{"compound": "MgCoMnAlO6", "space_group": "R-3, No. 148", "method": "r²SCAN", "net moment [μB per atom]": 0.00}